| crystal | space group | case | theory | remark | result |
|---|---|---|---|---|---|
| CuCl₂(001) facet | - | reaction Cu* + 2 Cl* + 2 iPrOH(g) → Cu vacancy + Cu(OiPr)2(g) + 2 HCl(g) at a top Cu atom (originally bonded to 4 Cl), 1.67 nm² surface cell | rev-vdW-DF2//r²SCAN+rVV10 | r2SCAN+rVV10 missed its lab check on which materials etch; a lower magnetic state may exist; its electronic state is in doubt | overall reaction energy, normalised to the number of atoms removed 3.94 eV |
| non-crystalline In–Ga–Zn oxide with [In]:[Ga]:[Zn] = 3:1:1 | - | O atom (bonded to 2 Ga and 1 Zn; 2.70 Å from the defect) at interstitial H (charge -1; as a hydroxyl; nearest metals Ga at 2.4 Å, Ga at 2.4 Å, In at 3.0 Å, In at 3.0 Å and Zn at 3.3 Å) | LAK on r²SCAN geometries | such values missed their lab check; a learned potential made the glass; metals trap two of the electrons, and in HSE06 such forms are almost never as stable as charge +1; includes a lasting rearrangement of the glass | nuclear quadrupole coupling constant C_Q of ¹⁷O 5.39 MHz |
| (111) face of bare aluminum | - | ordered monolayer of the sulfonic acid C10H5F17O3S (R-SO3H → RSO3* + ½ H2, R = 1H,1H,2H,2H-perfluorodecyl), molecular coverage 3.63 nm⁻², 1 per periodic cell | r²SCAN+rVV10 on rev-vdW-DF2 geometries | this kind of calculation missed its lab check; such changes were mostly too negative; a thicker slab binds a little more weakly | change in work function after coating (Δφ) 0.69 eV |
| Fe on W's site beside O on Se's site in free-standing monolayer 2H-WSe2 | - | - | HSE06 | such sites, shapes and spins missed their lab check | total spin magnetization for charge state -2 4 Bohr magnetons; minimum Fe–O distance for defect charge -2 2.10 Å; Bader charge of the Fe atom in charge state -2 1.17 e; minimum O–W distance for defect charge -2 1.98 Å; Bader charge of the O atom in charge state -2 -1.18 e |
| α-cristobalite SiO₂(101) slab terminated by 2.4 Me3SiO and 2.4 OH groups per nm² of surface | - | N atom (in a molecule with no bond to the surface; bonded to 2 C and Zr; one of 4 alike) of intact adsorbed Zr(NEtMe)4, at a coverage of 0.61/nm² | HSE06 ΔSCF on r²SCAN+rVV10 geometries | its lab check passed, but had no case like this; one of several forms of this termination | EB(N 1s) (adsorbate-free surface E_vac = 0, calibrated to one experimental line) 401.89 eV |
| MgZnO2 (Pmc21) with Sb on 6.25% of the Zn sites (1.3×10²¹ cm⁻³) | - | ordered alloy, periodic array of neutral dopants, at the undoped r2SCAN lattice, site symmetry m, no spin-orbit coupling | r2SCAN | not checked against measurements; another form is close in energy, and other methods may prefer it | Fermi level relative to the conduction band minimum in the rigid-band model of the undoped host with the same number of electrons 1.096 eV; N(EF) of the undoped host with rigid bands filled to the same electron concentration 2.3e+21 per eV per cm³ |
| Ga dangling bond back-bonded to three N atoms near the interface of SiO₂ on the polar faces of Al₀.₂₅Ga₀.₇₅N | - | 0.6 Å into the Al0.25Ga0.75N from interface 1, the metal face, (0001), of Al0.25Ga0.75N against SiO2, total charge 0, reaction: among the atoms of Ga-H + NH3, a step that breaks Ga-H, Ga-O and N-H and forms Al-N, Al-H, Ga-O and H-H | HISS + transition-state theory with a kT/h prefactor | one path at one site in one model; a more direct path may be much lower; the H2 is bound to the site; not checked against measurements | order of magnitude, log10(k/s⁻¹), of the forward rate with zero-point vibrational energy correction at 125 °C -12.0; order of magnitude, log10(k/s⁻¹), of the forward rate with zero-point vibrational energy correction at 400 °C -1.6; log10(k_rev/s⁻¹) with zero-point energy correction at 125 °C 4.1; log10(k_rev/s⁻¹) with zero-point energy correction at 400 °C 7.9 |
| the gas-phase protolysis SiH3CH3 + H2 → SiH4 + CH4 | - | - | PW6B95-D3(BJ)//ωB97X-D3(BJ) | the same calculation in ωB97M-V missed its lab check on activation energies | singlet TS enthalpy relative to isolated reactants (T = 298 K) 299.4 kJ/mol |
| non-crystalline In–Ga–Zn oxide with [In]:[Ga]:[Zn] = 1:3:6 | - | O atom (bonded to 1 In and 3 Zn; 3.40 Å from the defect) at an O vacancy (charge 0; the missing O was bonded to 4 Zn; nearest metals Zn at 1.6 Å, Zn at 1.8 Å, Zn at 1.9 Å, Zn at 2.6 Å and Ga at 3.5 Å) | r2SCAN | not checked against measurements; a learned potential made the glass; with the core hole its sign may differ | initial-state oxygen 1s core-electron binding energy minus its mean value in the film without defects 0.15 eV; initial-state O 1s core-level binding energy shift relative to the same atom in the defect-free structure -0.08 eV |
| zircon-type HfSiO₄ | - | Asᵢ | DD-RSH-CAM | a lower state may be missing; an unsure finite-size correction; this method missed its lab check | (5+/3+) charge transition level above the VBM 3.25 eV; (5+/3+) charge transition level below the CBM 5.64 eV |
| Ti₂AlN | P6₃/mmc | Ga diffusion by exchange with a vacancy, substitutional on the Al site, paired with V_Al | RPBE on r²SCAN geometries | the same calculation in r2SCAN missed its lab check; diffusion in real samples may be far faster | equilibrium-vacancy diffusion activation energy with μ_Al set to bulk Al 3.58 eV |
| the gas-phase protolysis Pt(CH3)CpI2 + HI → PtCpI3 + CH4 | - | - | ωB97X-D3(BJ) | - | r_Pt–I (new bond in product 1) 2.58 Å; Mayer bond order (MBO) of the newly formed Pt–I bond in the first product 0.84; charge on Pt in the first product from Hirshfeld population analysis 0.37 e; distance between the newly bonded H and C atoms in the second product 1.10 Å; MBO(H–C) for the new bond in the second product 1.00 |
| amorphous Ga-Zn oxide (Ga:Zn = 1:2) | - | O atom (neighbours Zn at 1.95 Å (which has 4 O), Zn at 1.95 Å (4 O), Zn at 1.99 Å (3 O), Zn at 2.06 Å (4 O); 2.98 Å from the defect) at an O vacancy (charge 0; the missing O was bonded to 1 Ga and 2 Zn; nearest metals Zn at 1.3 Å, Ga at 1.6 Å, Zn at 1.7 Å, Zn at 3.4 Å and Ga at 3.5 Å) | r²SCAN ΔSCF | not checked against measurements; a learned potential made the glass | O 1s core-level binding energy shift relative to the O average in the defect-free film -0.87 eV |
| C-type Y₂O₃ | - | F_O, spin magnetic moments of 1 and 0 μB in charge states 0 and -1, respectively, metastable in charge state 0 | HSE06 | it has rearranged away from the named sites; such barriers missed their lab check, and real ones can be far lower | electron capture barrier Eb (classical, CCD, initial charge state q = 0) 0.01 eV; ΔEb for e⁻ capture (Marcus), initial charge state 0 0.01 eV |
| an extra Sb atom in amorphous Ni50Ta50 | - | relaxed from the largest voids, mean over sites | r2SCAN | not checked against measurements; a learned potential made the glass | heat of solution relative to bulk Sb 0.69 eV |
| α-Al2O3 | R-3c | Zn on Al's site next to Zn on Al's site, charge -1, spin 1/2, about C1 symmetry, nucleus: Zn with 6 O at 1.92 to 2.16 Å, part of the defect, 2.08 Å from the atom with the most spin | r²SCAN on HSE06 geometries | HSE06, which gave the structure, may spread the hole too far; the isotropic part lacks core polarization | ⁶⁷Zn isotropic hyperfine interaction A_iso -31.0 MHz; Zn-67 anisotropic HFCC A_dip (A∥ = A_iso + 2A_dip) 11.2 MHz |